DFT results

Crystal & Space group & Case & measured & Theory & Remark & E_vac − E_VBM [eV] \\
\hline
Cd2I3Cl & - & sheet & - & LDA & - & 6.35 \\
hexagonal diamond Si & P63/mmc & (10-10) surface, 10.0 Å film, hydrogen-capped & - & PBE0@PBE & doubtful: differences from other cells or methods may come from unequal k-meshes, smearings or other settings & 5.29 \\
wurtzite CdTe & - & (10-10)-oriented surface, thickness t = 15.9 Å & CdTe (F-43m): ionisation energy 5.9 eV (photoemission threshold) & PW91 & - & 5.32 \\
ZrSSe & - & two-dimensional structure & - & GGA-PBEsol & - & 5.79 \\
GeBi2Te4 & R-3m & two-dimensional structure, number of layers: 2 & - & r2SCAN+rVV10 & - & 5.01 \\
BiSI & Pnma & (010) surface, 8.3 Å film & BiSI (Pnma): ionisation energy 6.1 eV (approximate; BiOI contamination observed on sample surface) & HSE06@PBE & - & 6.50 \\
Sr3P4 & Fdd2 & (010)-oriented surface, thickness t = 8.6 Å & - & HSE06@PBE & - & 3.52 \\
MgZnF4 & Cmmm & (100)-oriented surface, thickness t = 12.9 Å & - & LDA & - & 9.23 \\
In2SeS & Pm & sheet, 1 layer & - & r2SCAN+D3(BJ) & - & 6.41 \\
MgHgZn2O4 & P3m1 & (11-20) surface, 5.0 Å film & - & r²SCAN & - & 5.86 \\
YCl3 & C2/m & two-dimensional structure, layer number N = 1 & - & LDA & - & 8.52 \\
LiI & P63mc & (10-10)-oriented surface, thickness t = 7.9 Å & LiI (Fm-3m): ionisation energy 7.3 eV (photoemission threshold) & PBE+D3(BJ) & - & 6.56 \\
CsTlClI & P4mm & (110) surface, 13.7 Å film & - & HSE06@PBE & - & 5.28 \\
LaBC & I4mm & (100)-oriented surface, thickness t = 9.9 Å & - & r²SCAN & - & 2.39 \\
CdCl2 & R-3m & two-dimensional structure, number of layers: 4 & - & LDA & - & 8.11 \\
In3P2As & P3m1 & (11-20)-oriented surface, thickness t = 8.3 Å & - & HSE06@PBE & - & 5.48 \\
MoSSe & P-3m1 & two-dimensional structure, number of layers: 3 & - & PBE+D3(BJ) & doubtful & 4.57 \\
MgCdSTe & R3m & (11-20)-oriented surface, thickness t = 8.6 Å & - & HSE & - & 6.35 \\
PbSnSSe & R3m & (11-20) surface, 6.4 Å film & - & LDA & - & 4.43 \\
Al2O3 & Pbcn & (100) surface, 7.1 Å film & - & HSE & - & 7.21 \\
Ga2AsCl & Pmn21 & (100)-oriented surface, thickness t = 4.0 Å & - & LDA & - & 5.33 \\
beta-Ga2O3 & - & (001)-oriented surface, thickness t = 11.2 Å & - & LDA & - & 7.08 \\
Al2PAs & R3m & (11-20) surface, 6.0 Å film & - & r²SCAN & - & 5.67 \\
HfTiO4 & C2/m & (100)-oriented surface, thickness t = 12.1 Å & - & HSE & - & 8.45 \\